| formula | symmetry | functional | remark | result |
|---|---|---|---|---|
| C4Se6 | P2_1/c | PBEsol+D3(BJ) | - | calculated energy gap 1.09 eV |
| HfTaAg | P4/nmm | HSE | without LO-TO splitting | highest-frequency Γ mode without LO–TO splitting 174 cm^-1 |
| Mn2FePb3 | Cmmm | r²SCAN | doubtful | cell volume per atom 22.3 A^3/atom |
| HfPt2Ni | I4/mmm | GAM | - | Debye temperature from elastic wave velocities 312.1 K |